First-principles data

gamma′-AlNi₃(111) slab, sites: 1
functional: RPA, on RPBE's structures
H₂O adsorption energy (RPA): -0.28 eV
NH₃ adsorption energy (RPA): -0.50 eV
E_ads(H₂O) − E_ads(NH₃) (RPA): 0.22 eV

PtNi₂B(010) slab [#63], sites: 1
functional: RPA, on RPBE's structures
H₂O adsorption energy (RPA): -0.37 eV
NH₃ adsorption energy (RPA): -0.97 eV
E_ads(H₂O) − E_ads(NH₃) (RPA): 0.59 eV

α-WB(001) slab [#141], sites: 1
functional: RPA, on RPBE's structures
H₂O adsorption energy (RPA): -0.73 eV
NH₃ adsorption energy (RPA): -1.34 eV
E_ads(H₂O) − E_ads(NH₃) (RPA): 0.61 eV